Simulation summary

crystal	space group	case	method	remark	work function φ [eV]
ScHf2NiCu2Al3	Amm2	(010) surface, 22.3 Å film	SOGGA	-	3.60
Ge$_2$Te$_3$ (11$\bar{2}$0) surface	R$\bar{3}$m, rhombohedral	6.1 Å thin film	mBEEF	-	5.15
GaInPd$_2$Ca (1 0 0) surface	P4/nmm, tetragonal	6.5 Å thin film	DFT-r2SCAN	-	3.90
ZnPt$_2$Sc (1 1 0) surface	P4/mmm, tetragonal	7.0 Å thin film	DFT-r2SCAN	-	4.38
Hg$_2$Ca (11$\bar{2}$0) surface	P6/mmm, hexagonal	7.3 Å thin film	DFT-PBEsol	-	3.84
SnInY$_4$C$_2$ (11$\bar{2}$0) surface	P$\bar{6}$m2, hexagonal	8.9 Å thin film	BEEF-vdW	-	3.03
Sc2ZrNiAu2Al3	Amm2	(010) surface, 12.5 Å film	r2SCAN+rVV10	-	3.87
WNb$_2$ (0 0 1) surface	I4/mmm, tetragonal	19.4 Å thin film	HSE03	-	3.87
GaRuMnTa (1 1 0) surface	F$\bar{4}$3m, cubic	4.3 Å thin film	DFT-HSE06	doubtful	4.36
Co$_2$Ir$_3$W	-	(110) surface slab, ~8 Å thick, indexed on the ordered crystal's axes, outermost Co replaced by Ni	HISS	doubtful: the run may have ended in a false, metastable or unconverged electronic or spin state	4.82
Ni$_2$YbP$_2$ (1 0 0) surface	I4/mmm, tetragonal	5.8 Å thin film	DFT-r2SCAN	-	4.00
Sn$_3$ZnMg$_4$ (1 1 0) surface	P4/mmm, tetragonal	11.3 Å thin film	DFT-PBEsol	-	3.92